Simulation summary

MoRu7 (space group Fmm2) was studied in optB88-vdW, where its DOS within ~0.2 eV of E<sub>F</sub> equals 0.777 states/eV per atom.
Within HSE06 hybrid DFT, Ge1 Sn1 (space group No. 164) (+0.8% (0001) biaxial strain) is found to have a DOS within ~0.2 eV of E<sub>F</sub> of 0.127 states/eV per atom.